Computed values

We ran r2SCAN+SOC on CdCa2Sr in P4mm, no. 99 and found that its density of states within about 0.2 eV of the Fermi level is 0.944 states/eV per atom.

When Al4Zn3Ca in P4/mmm, no. 123 is calculated with DFT-LDA, the density of states within about 0.2 eV of the Fermi level is 0.298 states/eV per atom.

When Y2Co4AlGa3 in Amm2 (on the lattice of Y2Rh4AlGa3) is calculated with GGA-PBEsol, the density of states within about 0.2 eV of the Fermi level is 0.670 states/eV per atom.

When InAl2NAs2 in Immm is calculated with DFT-LDA, the density of states within about 0.2 eV of the Fermi level is 0.265 states/eV per atom.

When AlLiIrZr in F-43m, no. 216 (on the lattice of ZrIrCuAl) is calculated with HSE06 hybrid DFT, the density of states within about 0.2 eV of the Fermi level is 0.824 states/eV per atom and the mean Fermi velocity is 2.874 10⁵ m/s.

When Ti4CN3 in Pmmm, no. 47 (on the lattice of Zr4CN3) is calculated with optB88-vdW, the density of states within about 0.2 eV of the Fermi level is 0.581 states/eV per atom.

When VZn2Al in P4/mmm is calculated with HSE06 hybrid DFT, the density of states within about 0.2 eV of the Fermi level is 0.218 states/eV per atom, the mean Fermi velocity is 6.369 10⁵ m/s, the shear modulus (Hill average) is 86.53 GPa, the Young's modulus (Hill average) is 211.3 GPa, the elastic constant C11 is 231.7 GPa and the elastic constant C12 is 77.36 GPa.

When Y3MgO in Pm-3m, no. 221 is calculated with GGA-PBEsol (remark: doubtful), the density of states within about 0.2 eV of the Fermi level is 0.672 states/eV per atom.